{"formula": "CaMgSi", "sg": "Pnma", "case": "+2.4% uniaxial strain along [001], other dimensions held", "xc": "PET-OMat-S+D3(BJ) (machine-learned potential)", "strain-induced change in total energy [meV per atom]": 3.641, "tension-positive uniaxial stress [GPa]": 2.141}
{"formula": "cubic MgNb3", "sg": "Fm-3m", "xc": "DFT (r2SCAN)", "density of electronic states g(E) within roughly 0.2 eV on either side of the Fermi level [states/eV per atom]": 1.013}
{"formula": "rhombohedral ordered MgS0.5Se0.5", "sg": "R-3m", "xc": "MACE-MPA-0 (machine-learned potential)", "C44 [GPa]": 44.47, "Poisson's ratio (Voigt–Reuss–Hill average)": 0.230, "polycrystalline longitudinal elastic wave velocity vl [km/s]": 6.116, "isotropic aggregate VS [km/s]": 3.621, "Debye temperature (elastic) [K]": 445.7}
{"formula": "GaSe", "case": "isolated sheet", "xc": "MACE-MPA-0 (machine-learned potential)", "formation energy per atom [eV per atom]": -0.61}
{"formula": "rhombohedral Ta2NbVC3", "sg": "R3m", "xc": "DFT (PBEsol)", "mean atomic volume [A^3/atom]": 11.6}
{"formula": "delafossite CuInO2", "sg": "R-3m", "xc": "PET-MAD-S 1.6 (machine-learned potential)", "compression modulus [GPa]": 134}
{"formula": "rhombohedral GaP", "sg": "R-3m", "xc": "GFN1-xTB (tight binding)", "ΔE relative to the ZB phase [meV per atom]": 151.1}
{"formula": "cubic AuF", "sg": "Fm-3m", "xc": "DFT (PBEsol)", "theoretical density [g/cm3]": 11.99, "average nearest-neighbor distance [Å]": 2.464, "a-axis length [Å]": 4.927, "mean bond length between the Au site and its 6 nearest neighbours [Å]": 2.464}
{"formula": "tetragonal ordered Cs0.25Rb0.75Cl0.5Br0.5", "sg": "I4/mmm", "xc": "DFT (PBE)", "lowest q = 0 optical phonon frequency ν_opt (minus sign if imaginary) [cm^-1]": 32.01}
{"formula": "monoclinic ZrGeSi2O8", "sg": "C2", "xc": "DFT (PBEsol)", "me* [m_e]": 0.66}
{"formula": "hexagonal GaBNP", "sg": "P-6m2", "xc": "DFT-LDA", "directionally averaged hole effective mass (harmonic mean) [m_e]": 0.207}
{"formula": "orthorhombic K3RbSeTe4", "sg": "Imm2", "case": "-0.5% isotropic strain within the (001) plane", "xc": "hybrid DFT (HSE06)", "calculated minimum vertical band gap [eV]": 1.183}